Computed values

La2NiIn [P4/mmm, No. 123] / r2SCAN / electrons per atom (filled shells, In 5s) 1.2 / band centre from the Fermi level (filled shells, In 5s) -5.31 eV / electrons per atom (filled shells, In 5p) 2.0 / band centre from the Fermi level (filled shells, In 5p) -1.57 eV
Fe15O16 [C2/m] / r2SCAN+U / electrons per atom (filled shells, Fe 3d) 6.1 / band centre from the valence band top (filled shells, Fe 3d) -4.13 eV / electrons per atom (filled shells, O 2p) 5.2 / band centre from the valence band top (filled shells, O 2p) -4.47 eV
Sc3Pt2Zn3 [P-62m, No. 189] / r2SCAN / quadrupole coupling size (Zn) 18.4 MHz / highest NQR line (Zn) 5.26 MHz
Tl2Mo9S11 [R-3] / r2SCAN / formation energy -0.8 eV per atom
VW4Cr [P4/mmm, No. 123] / r2SCAN / field gradient Vzz (V) 0.77 ×10²¹ V/m² / field gradient's asymmetry (V) 0.00 / quadrupole coupling size (V) 0.963 MHz / highest NQR line (V) 0.206 MHz / field gradient Vzz (Cr) -0.98 ×10²¹ V/m² / field gradient's asymmetry (Cr) 0.00
metavariscite-type InPO4·2H2O / r2SCAN / bulk modulus 57 GPa
TlCrBr2F [P4/mmm, No. 123] / r2SCAN+U+rVV10 / interband ε2 (3 eV) 0.48 / interband ε2 (5 eV) 5.6
Ba4TiRu3O12 [R-3m, No. 166] / r2SCAN / electrons per atom (filled shells, O 2p) 5.0 / band centre from the valence band top (filled shells, O 2p) -3.85 eV